When the MnPdGa2(110) surface (P4/mmm) (5.9 Å thin film) is calculated with HSE06, the net magnetic moment μ is 1.0 Bohr magnetons per atom. When a neutral H interstitial in TaWV2S8 (P-6m2) (36-atom cell) is calculated with HSE06+D3(BJ) (remark: doubtful: the cells may be in different spin or electronic states, so their differences needn't come from the stated change), the DOS near E_F (about ±0.4 eV) is 0.126 states/eV per atom, the spin polarisation of the electronic states near the Fermi level is 24.73 %, the net magnetic moment of the simulation cell (spin only) is 9.602 Bohr magnetons and the maximum spin magnetic moment on a single atom is 1.385 Bohr magnetons. We ran EAM (force field) on Ag7Al3 (P-1) and found that its VRH shear modulus G is 30.83 GPa, its Hill-averaged Young's modulus is 83.82 GPa, its Poisson's ratio ν_H in the Hill approximation is 0.359, its v_L (polycrystal) is 4.125 km/s, its transverse wave speed c_T in a polycrystalline solid is 1.932 km/s and its elastic Debye temperature θ_D is 252.8 K. We ran PBEsol on neutral N in an interstitial position in Sr5Pd2Ag (Fmmm) (32-atom supercell) (remark: doubtful: it relaxed to a cell whose proportions differ from the given one's by over 8%) and found that its DOS near E_F (about ±0.4 eV) is 0.555 states/eV per atom. We ran vdW-DF3-opt1 on a nanosheet of HfPt2S6 (R-3) (1 layer thick) and found that its IP is 6.3 eV. When the CsLiSnCl6(11-20) surface (P312) (6.5 Å thin film) is calculated with HSE06, the calculated bandgap is 4.5 eV. When the (110) surface of BeO (F-43m) (5.4 Å film) is calculated with LAK, the IP is 7.6 eV. When the (11-20) surface of V4AgGaC2 (P-6m2) (5.8 Å film) is calculated with HSE12, the IP is 3.9 eV. We ran r2SCAN on the Zr2CSi(100) surface (Pmn21) (4.8 Å thin film) and found that its E_vac − E_F is 3.5 eV. When the Cs2NaScH6(110) surface (Fm-3m) (6.3 Å thin film) is calculated with HSE06, the calculated bandgap is 4.2 eV. When the Pd2NiGe4(11-20) surface (R-3m) (9.6 Å thin film) is calculated with r2SCAN, the E_vac − E_F is 4.7 eV. We ran mBEEF on YB6 (Pm-3m) and found that its DOS near E_F (about ±0.4 eV) is 0.122 states/eV per atom. When the (11-20) surface of Cd3HgS2Te2 (P3m1) (6.5 Å film) is calculated with r2SCAN, the surface formation energy is 0.2 J m⁻². When a substitutional Fe impurity at the Si site in SiO2 (I-42d) (x_Fe = 25%) is calculated with r²SCAN+rVV10 (remark: doubtful: the cells may differ in a second way, such as a distortion that only some of them made, so their differences needn't come from the stated change), the maximum spin magnetic moment on a single atom is 3.239 Bohr magnetons. When the NbRu5(100) surface (Cmmm) (5.7 Å thin film) is calculated with PET-OMat-S (machine-learned potential), the surface formation energy is 2.9 J m⁻². When the Ir3Al4(0001) surface (R-3m) (20.2 Å thin film) is calculated with r2SCAN, the mean nearest-neighbor separation is 2.511 angstrom, the slab thickness d between the centres of the outermost atoms is 18.45 angstrom and the shortest nearest-neighbor distance is 2.475 angstrom. When the (001) surface of MgPd2As (Cmcm) (7.2 Å film) is calculated with r2SCAN, the DOS near E_F (about ±0.2 eV) is 0.554 states/eV per atom. When BiGaO3 (R-3) is calculated with r2SCAN (remark: doubtful), the length of lattice vector c is 20.39 angstrom. We ran DD-RSH-CAM on tetragonal AgInS2 and found that its calculated largest E_g near the Fermi energy is 1.851 eV and its calculated electronic gap between occupied and empty levels is 1.851 eV. In the lab, it shows a band gap of 1.9 eV (chalcopyrite). When Be16PO15 (Cm) is calculated with r²SCAN0, the calculated largest E_g near the Fermi energy is 4.278 eV, the calculated electronic gap between occupied and empty levels is 3.071 eV and the maximum spin magnetic moment on a single atom is 0.360 Bohr magnetons. When AgRh3Ni5 (Fmm2) is calculated with PET-OMat-S (machine-learned potential), the E_f is 0.1 eV per atom. We ran LDA on the AgAlO2(100) surface (Pna21) (5.3 Å thin film) and found that its EA is 4.2 eV. We ran HSE06 on a neutral Pt antisite on the Ca site in CaPt4Al6 (P-6m2) (66-atom supercell) and found that its DOS near E_F (about ±0.4 eV) is 0.321 states/eV per atom. When Au substituting for Mg in MgCN2 (P63/mmc) (1 in 18) is calculated with HSE06, the calculated largest E_g near the Fermi energy is 2.064 eV, the calculated electronic gap between occupied and empty levels is 1.476 eV, the net magnetic moment of the simulation cell (spin only) is 1 Bohr magnetons and the maximum spin magnetic moment on a single atom is 0.464 Bohr magnetons. We ran PBEsol on the Ni8Al(001) surface (I4/mmm) (5.2 Å thin film) and found that its net magnetic moment μ is 0.4 Bohr magnetons per atom. We ran HSE06 on the Hf2TiO6(001) surface (P42/mnm) (18.7 Å thin film) and found that its calculated bandgap is 4.1 eV. When CoPSe (Pbca) is calculated with HSE06, the compression modulus is 137 GPa. When Sb substituting for S (site 4 of 5) in Cd2Zn5S5Se2 (R3m) (1 in 15) is calculated with r2SCAN, the a is 3.962 angstrom, the length of lattice vector c is 69.28 angstrom, the doped-site bond distance d_avg, averaged over the 4 nearest neighbours is 2.675 angstrom and the change in average atomic volume is 1.634 %. When a substitutional Pt impurity at the Ni site in L21 Rh2NiSn (site fraction 1/8) is calculated with r2SCAN, the a is 6.170 angstrom, the doped-site bond distance d_avg, averaged over the 8 nearest neighbours is 2.744 angstrom and the change in average atomic volume is 1.466 %. When Sc5Co2 (C2/c) is calculated with BEEF-vdW, the calculated bandgap is 0.0 eV. We ran PBEsol on O substituting for N (site 3 of 3) in Sc3In2AlN6 (P-3m1) (1 in 18) and found that its energy of substitution is -1.9 eV. We ran PBEsol on the MnFe2Ni3(101) surface (P4/mmm) (9.5 Å thin film) and found that its DOS near E_F (about ±0.2 eV) is 1.050 states/eV per atom, its spin polarisation of the electronic states near the Fermi level is -16.81 % and its maximum spin magnetic moment on a single atom is 3.234 Bohr magnetons.